DFT results

Task: estimate the r2SCAN meta-GGA result for a vanadium-on-Ti substitution in ilmenite-type ZnTiO$_{3}$ in R-3, rhombohedral (1/8 substitution).
Answer: total magnetization of the cell 1 μB and largest single-site spin moment (m$_{max}$) 0.780 μB

Q: What does GGA-PBEsol give for a Sc-on-Zr substitution in ZrCoNiSi$_{2}$ in I-4m2, tetragonal (1/5 substitution) (remark: doubtful)?
A: The total magnetization of the cell is 2.808 μB.

Task: estimate the GGA-PBEsol result for a neutral Al vacancy in LiAlO2 in P41212 (32-atom cell).
Answer: total magnetization of the cell 3 μB and largest single-site spin moment (m$_{max}$) 0.516 μB

Q: What does GGA-PBEsol give for Fe substituting for Mo (next to 5 S and 1 Se) in WMoS3Se in Cm (1 in 4)?
A: The total magnetization of the cell is 2 μB and the largest single-site spin moment (m$_{max}$) is 1.962 μB.

Task: estimate the r2SCAN+D3(BJ) result for a neutral K monovacancy (12-fold site) in K$_{3}$NbO$_{8}$ in I-42m, tetragonal (periodic cell with 24 atoms).
Answer: total magnetization of the cell 1 μB and largest single-site spin moment (m$_{max}$) 0.093 μB

Q: What does r2SCAN meta-GGA give for a neutral H vacancy in Sr2FeH6 in Fm-3m (36-atom cell)?
A: The total magnetization of the cell is 1.001 μB and the largest single-site spin moment (m$_{max}$) is 0.544 μB.

Task: estimate the SCAN result for a neutral B monovacancy in B$_{2}$PAs in P-4m2, tetragonal (periodic cell with 32 atoms) (remark: doubtful: the moment doesn't fit the electron count, so bands are partly filled on this k-mesh).
Answer: total magnetization of the cell 1.678 μB and largest single-site spin moment (m$_{max}$) 0.166 μB

Q: What does GGA-PBE give for a neutral N vacancy (site 4 of 8) in Ge3Si3N8 in Cc (28-atom cell)?
A: The total magnetization of the cell is 1 μB and the largest single-site spin moment (m$_{max}$) is 0.080 μB.

Q: What does GGA-PBE give for a neutral Si monovacancy (site 4 of 5) in SiGe in Imm2, orthorhombic (periodic cell with 50 atoms) (remark: doubtful)?
A: The total magnetization of the cell is 0.249 μB and the largest single-site spin moment (m$_{max}$) is 0.029 μB.

Task: estimate the GGA-PBE result for a neutral Cu-on-Se antisite in chalcopyrite CuGaSe$_{2}$ (periodic cell with 32 atoms) (remark: doubtful: the moment doesn't fit the electron count, so bands are partly filled on this k-mesh).
Answer: total magnetization of the cell 0.690 μB and largest single-site spin moment (m$_{max}$) 0.076 μB

Q: What does vdW-DF-C09 give for a Sb-on-Mo substitution in WMoSSe$_{3}$ in P3m1, trigonal (1/4 substitution) (remark: doubtful)?
A: The total magnetization of the cell is 0.029 μB and the largest single-site spin moment (m$_{max}$) is 0.008 μB.

Task: estimate the GGA-PBEsol result for Ag substituting for Zn in MgZnO2 in Pmn21 (1 in 8).
Answer: total magnetization of the cell 1 μB and largest single-site spin moment (m$_{max}$) 0.278 μB

Task: estimate the LAK result for a neutral Ta monovacancy (site 3 of 3) in Ta$_{3}$VO$_{10}$ in Amm2, orthorhombic (periodic cell with 28 atoms).
Answer: total magnetization of the cell 5 μB and largest single-site spin moment (m$_{max}$) 0.975 μB

Task: estimate the PBE+D3(BJ) result for an In-on-Mg substitution in MgAl$_{2}$S$_{2}$Se$_{2}$ in R-3m, rhombohedral (-2.4% biaxial strain in the (0001) plane (indexed on the ordered cell), 1 in 4) (remark: doubtful: the moment doesn't fit the electron count, so bands are partly filled on this k-mesh).
Answer: total magnetization of the cell 0.539 μB and largest single-site spin moment (m$_{max}$) 0.111 μB

Task: estimate the r2SCAN+D3(BJ) result for a neutral H monovacancy in H$_{2}$CdO$_{2}$ in P-3m1, trigonal (periodic cell with 30 atoms).
Answer: total magnetization of the cell 0.996 μB and largest single-site spin moment (m$_{max}$) 0.697 μB

Q: What does r2SCAN meta-GGA give for a neutral Na monovacancy in O3-type NaCrO$_{2}$ (periodic cell with 28 atoms) (remark: not the ground state)?
A: The total magnetization of the cell is 20 μB and the largest single-site spin moment (m$_{max}$) is 2.855 μB.

Task: estimate the GGA-PBE result for a Sb-on-Se substitution in Rb$_{5}$CuSe$_{3}$ in P31m, trigonal (1/9 substitution).
Answer: total magnetization of the cell 1 μB and largest single-site spin moment (m$_{max}$) 0.157 μB

Q: What does DFT-LDA give for Pb substituting for In in InGa2P3 in I-4m2 (1 in 5) (remark: doubtful)?
A: The total magnetization of the cell is 0.015 μB and the largest single-site spin moment (m$_{max}$) is 0.002 μB.

Q: What does WC give for Hg substituting for B (site 4 of 4) in B6P5N in Cm (1 in 24) (remark: doubtful: the moment doesn't fit the electron count, so bands are partly filled on this k-mesh)?
A: The total magnetization of the cell is 0.760 μB and the largest single-site spin moment (m$_{max}$) is 0.175 μB.

Q: What does GGA-PBE give for P substituting for S (next to 1 Hf and 2 Sn) in HfSnS4 in Imma (1 in 16)?
A: The total magnetization of the cell is 1 μB and the largest single-site spin moment (m$_{max}$) is 0.308 μB.

Q: What does DFT-LDA give for a neutral Co-on-Ta antisite in TaWCo$_{3}$Cu in R3m, rhombohedral (periodic cell with 24 atoms) (remark: doubtful)?
A: The total magnetization of the cell is 2.925 μB.

Q: What does GGA-PBE give for a La-on-Ba substitution (site 1 of 2) in 6H-perovskite NaBa$_{3}$Ru$_{2}$O$_{9}$ (1/6 substitution) (remark: not the ground state)?
A: The total magnetization of the cell is 7 μB and the largest single-site spin moment (m$_{max}$) is 0.955 μB.

Q: What does DFT-LDA give for a neutral Al-on-S antisite in Al$_{2}$SeS in P-6m2, hexagonal (periodic cell with 32 atoms) (remark: doubtful)?
A: The total magnetization of the cell is 0.003 μB and the largest single-site spin moment (m$_{max}$) is 0.000 μB.

Q: What does GGA-PBE give for a neutral Zr vacancy in cubic BaZrO3 in Pm-3m (40-atom cell) (remark: doubtful: the moment doesn't fit the electron count, so bands are partly filled on this k-mesh)?
A: The total magnetization of the cell is 3.333 μB and the largest single-site spin moment (m$_{max}$) is 0.431 μB.